Simulation summary

compound; case; method; remark; shortest Ni-Si bond distance [Å]; maximum Ni–Si bond length [Å]; Ni–Cl bond length to the adsorbate [Å]
clean (010) face of orthorhombic NiSi (Pnma, shortest axis b); "surface Ni atom (bonded to 4 Si, and to Cl of the adsorbate; 0.2 Å above the adsorbate-free surface's top heavy atom; one of 2 alike) beside intact adsorbed SiMeCl3, coverage = 0.89/nm2"; r2SCAN+rVV10; "the thin slab distorts; the surface is metastable, as it has a lower form; at best metastable, as a reacted form is lower"; 2.24; 2.37; 2.34